SrCaAg in Pnma, no. 62 / r2SCAN / worst-axis resistivity scaling figure of merit ρ_0 × λ: 27.2 ×10⁻¹⁶ Ω m²
La2Ag4Ga3Sn in P-4m2, no. 115 / r2SCAN / interband contribution to ε_2 at 0.5 eV: 51 / interband contribution to ε_2 at 0.75 eV: 37 / interband contribution to ε_2 at 1 eV: 22 / interband contribution to ε_2 at 1.25 eV: 26 / interband contribution to ε_2 at 1.5 eV: 20 / interband contribution to ε_2 at 2 eV: 15